First-principles data

cubic CsPbBr3 [Pm-3m], +1.5% biaxial strain in the (001) plane, other dimensions held / AM05 / calculated band gap 1.7 eV
NbSiC2 [P-3m1, trigonal] / r2SCAN / density of states within about 0.2 eV of the Fermi energy 0.173 states/eV per atom
chalcopyrite LiInSe2 [I-42d] / SCAN / CBM effective mass 0.24 m_0
SrAl2Si2 [P-3m1] / LDA / density of states within about 0.2 eV of the Fermi energy 0.147 states/eV per atom
CuNi2Pt [P-6m2, hexagonal] / r2SCAN / magnetization M 0.5 μB/atom
Sn2CuAu [P-6m2, hexagonal] / MACE-MPA-0 (machine-learned potential) / ΔE_f -0.1 eV per atom
Ag2Y [I4/mmm, tetragonal], +2.25% shear deformation between [110] and [001] / PBE (remark: without LO-TO splitting) / top zone-centre optical mode 164 cm-1
SnCd2GeO6 [R3, rhombohedral] / mBJ / calculated band gap 2.4 eV
Ga2S2Te [I41md, tetragonal], under biaxial strain of +1.6% in the (001) plane / LDA (remark: doubtful) / harmonic average of the effective mass of holes over crystal directions 1.737 m_0
Al2LuLaO6 [I-42m, tetragonal], under biaxial strain of +2% in the (001) plane / r2SCAN / calculated direct band gap 4.609 eV
TaNb3VN5 [Cm], -2.4% biaxial strain in the (001) plane / r2SCAN / lattice parameter a 7.411 Å / cell parameter along the b axis 2.849 Å / unit cell dimension c 9.991 Å / mass per unit volume 9.559 g/cc / average nearest-neighbor distance 2.138 Å / shortest Nb–neighbor distance in the first coordination shell 2.132 Å
K2La2Sb2O [Imm2] / PBE / lattice parameter a 4.943 Å / cell parameter along the b axis 4.970 Å / unit cell dimension c 17.66 Å / mass per unit volume 4.711 g/cc / average nearest-neighbor distance 2.817 Å